DFT results

Task: estimate the GGA-PBEsol result for Rh4NiSi2(0001) surface in R-3m, rhombohedral (13.1 Å film).
Answer: surface energy per unit area 2.07 J/m²

Task: estimate the r²SCAN+SOC result for neutral antisite Al on the Ir sublattice (Al_Ir) in Zr3Ir2RhAl3 in P31m, trigonal (27-atom cell).
Answer: density of electronic states g(E) within roughly 0.4 eV on either side of the Fermi level 0.492 states/eV per atom

Task: estimate the r2SCAN meta-GGA result for Te substituting for Se (next to 4 Rh) in AgRh5Se8 in F-43m (3.12% Te).
Answer: density of electronic states g(E) within roughly 0.4 eV on either side of the Fermi level 0.506 states/eV per atom

Q: What does DFT-LDA give for Rh4LiSn7 in Imma, orthorhombic (far pair) (remark: doubtful: it includes the strain energy of another functional's geometry)?
A: The binding energy Eb of the defect pair (negative for attraction) is 0.225 eV.

Task: estimate the GGA-PBEsol result for Sr2Ir2CuSi3(010) surface in Amm2, orthorhombic (6.3 Å film).
Answer: surface energy per unit area 1.42 J/m²

Task: estimate the DFT-LDA result for magnesium nitride(10-10) surface in P6_3/mmc, hexagonal (9.0 Å film) (remark: doubtful: it includes the strain energy of another functional's geometry).
Answer: surface energy per unit area 1.49 J/m²

Task: estimate the r2SCAN meta-GGA result for Hf5TiSi6 in C2, monoclinic.
Answer: polycrystalline transverse sound velocity 3.300 km s⁻¹ and Debye temperature from elastic constants 427.3 K

Q: What does HSE06 hybrid DFT give for HgIn2PbCl4 in C2/m?
A: The theoretical minimum direct band gap is 2.768 eV.

Q: What does r2SCAN meta-GGA give for a neutral Pd-site vacancy (V_Pd) (site 5 of 5) in WPd12Sn3 in P4/mmm, tetragonal (32-atom cell)?
A: The avg. 1NN radial relaxation around the defect (+ outward, − inward) is -0.032 angstrom and the largest host-atom relaxation distance is 0.071 angstrom.

Q: What does GGA-PBEsol give for a Ga-for-Ni substitution (Ga_Ni) (next to 8 Al, 5 Ni and 1 Ru) in RuCo2Ni3Al6 in Pmm2, orthorhombic (1 in 6)?
A: The substitutional energy is 1.63 eV.

Q: What does r²SCAN+D3(BJ) give for Te2Se in R3m, rhombohedral?
A: The lattice parameter along the a axis is 4.065 angstrom and the lattice constant c is 19.41 angstrom.

Q: What does r2SCAN meta-GGA give for thallium(III) selenide(010) surface in C2/c, monoclinic (12.6 Å film)?
A: The EA is 3.76 eV.

Task: estimate the r2SCAN meta-GGA result for a neutral Au-site vacancy (V_Au) (site 4 of 7) in Au14CuGe in Amm2, orthorhombic (32-atom cell).
Answer: avg. 1NN radial relaxation around the defect (+ outward, − inward) -0.078 angstrom and largest host-atom relaxation distance 0.224 angstrom

Q: What does r2SCAN meta-GGA give for the (11-20) surface of PtNiAl3 in P3m1 (8.2 Å film)?
A: The work function φ is 4.83 eV.

Task: estimate the GGA-PBEsol result for a neutral Te-site vacancy (V_Te) (site 1 of 2) in Sc6GeAs2Te3 in P-1, triclinic (36-atom cell).
Answer: density of electronic states g(E) within roughly 0.4 eV on either side of the Fermi level 0.440 states/eV per atom

Task: estimate the SevenNet-l3i5 (machine-learned potential) result for neutral antisite Ge on the Pd sublattice (Ge_Pd) (14-fold site) in La2Pd5Ge2 in P4/mmm, tetragonal (36-atom cell, from the pure elements).
Answer: E_form 0.57 eV